Calculated properties

Task: estimate the transition-state theory on rev-vdW-DF2//r2SCAN+rVV10 (no better than guessing on published processes) result for the initial uptake of TaCl5 after the inhibitor (dimethylamino)trimethylsilane (100 Pa; a layer with a one-molecule gap in each cell wherever it stays) on pristine Cu(111) compared to a-SiO2 with a surface OH density of 4.1 per nm² (P_prec = 10 Pa) (remark: this method missed its lab check on sticking probabilities; first steps on ideal surfaces, not a film's selectivity; one patch of a glass that a learned potential made; the limits are for a further step that takes 1 s or no time; the slab has a lower form; this approach missed its lab check on selectivity).
Answer: lower bound on log10 of the ratio of uptake rates, Cu(111) to SiO2, at 250 °C 1.0 and upper limit of the common logarithm of the uptake rate on Cu(111) divided by that on SiO2, 250 °C 6.0